revPBE+D3(BJ) run on ordered CdS0.5Se0.5 (Cm), Cm atomic arrangement with 56% mixed pairs finished: energy relative to the Cm order with 44% unlike pairs = -2.343 meV/atom
PBEsol run on ordered Al0.5Ga0.5As (Cm), Cm atomic arrangement with 50% mixed pairs finished: energy relative to the Cm order with 44% unlike pairs = 0.230 meV/atom
PBEsol run on GaAl2N3 (Cm), Cm atomic arrangement with 39% mixed pairs finished: energy relative to the Cm order with 44% unlike pairs = -0.790 meV/atom